Compound & Case & Functional & Remark & Unpaired electrons (charge 0) & Local moment on the K atom (charge 0, in its PAW sphere) [μB] \\
\hline
2H-tungsten(IV) selenide & substitutional potassium impurity at the tungsten site ($\mathrm{K_{W}}$) & r2SCAN+rVV10 & the spin is unsure & 1 & 0.01 \\